Simulation summary

* KLaHf2Te2O12 (Pc): r2SCAN meta-GGA mass per unit volume 6.70 g/cc, atomization energy per atom 5.63 eV per atom
* Li2MgAl20 (I4/mmm, No. 139), pair: Al Li: a learned potential, in random cells that it relaxed and DFT didn't E_ord (MLIP energies, cells relaxed with the MLIP and not DFT) -5 meV/atom
* V3(PO4)2 (Cmc21, No. 36), Vac_V⁰ center, V-rich: r²SCAN+U defect formation enthalpy ΔHf 0.6 eV
* La3SmNi4 (P3m1, No. 156): r2SCAN meta-GGA mass per unit volume 6.52 g/cc, energy relative to the most stable decomposition products 36 meV/atom, total DOS at the Fermi energy 1.07 per eV per atom